First-principles data

Compound & Space group & System & Theory & Remark & Volume [Å³/atom] \\
\hline
VNi & P4/mmm & - & PET-OMat-S (machine-learned potential) & - & 11.9 \\
tetragonal Y2BiO2 & I4/mmm & [100] axis strained uniaxially by +4.5% & DFT-r2SCAN & doubtful: the k-mesh, or the interpolation on it, may be too coarse & 20.4 \\
monoclinic Sr2SnPbSi & Pm & biaxially strained by -2.4% in the (010) plane & r²SCAN+SOC & - & 30.0 \\
Sc3RuAg2 & P4/mmm & - & DFT-r2SCAN & - & 18.7 \\
InGa3P2Sb2 & P-4m2 & - & PET-MAD-S 1.6 (machine-learned potential) & - & 25.8 \\
CsRbLi4AsP & Pmm2 & - & DFT-r2SCAN & - & 25.2 \\
WReS4 & P-6m2 & - & rVV10 & - & 18.6 \\
MgYIr4 & F-43m & - & DFT-r2SCAN & - & 17.1 \\